Within rev-vdW-DF2//r2SCAN+rVV10, the reaction MoCl5 → MoCl4* + Cl* at a full inhibitor layer of dichlorodimethylsilane (bound by SiMe2Cl2 → SiC2H6* + 2 Cl*; 2.0 per nm²) on bare W(110) surface (1.48 nm² cell) (remark: not checked against measurements; the inhibitors move aside, over an unknown barrier) is found to have a final-state energy with products adsorbed, relative to reactants at infinite separation of -3.78 eV.
Within r2SCAN+rVV10, the reaction aniline → C6H6N* + H* (by C-H scission) on bare Cu(100) (1.01 nm² cell) (remark: not checked against measurements) is found to have a final-state energy with products adsorbed, relative to reactants at infinite separation of -0.84 eV.